r²SCAN run on Ca6N3IF2 [P-3m1, #164] finished: basal-plane hole effective mass = 0.74 m_0
r2SCAN+rVV10 run on C20H39N5O7 [P1, #1] finished: m* of holes at 4° from the a-axis = 4.8 m_0, effective hole mass along a direction 9 degrees from the crystallographic b axis = 22 m_0
r2SCAN+rVV10 run on PuRb2Br6 [P4/mnc, #128] finished: basal-plane hole effective mass = 1.6 m_0, hole eff. mass (c direction) = 32 m_0
r²SCAN run on tetragonal yttrium oxyfluoride finished: basal-plane hole effective mass = 1.3 m_0, hole eff. mass (c direction) = 39 m_0
r2SCAN+rVV10 run on C14H23NOSi [P-1, #2] finished: m* of holes at 19° from the a-axis = 1.6 m_0, hole effective mass at 11° from [110] = 2.4 m_0
r2SCAN+rVV10 run on C12H17NO4S [P2_1, #4] finished: effective mass of holes in the b direction = 7.7 m_0, m* of holes at 2° from the a-axis = 8.2 m_0
r2SCAN+rVV10 run on C6H14Cl4N4 [Pnnm, #58] finished: effective mass of holes in the a direction = 5.4 m_0, effective mass of holes in the b direction = 11 m_0, hole eff. mass (c direction) = 17 m_0
r²SCAN run on KBPO4F [Cc, #9] finished: effective mass of holes in the b direction = 20 m_0, m* of holes at 9° from the a-axis = 39 m_0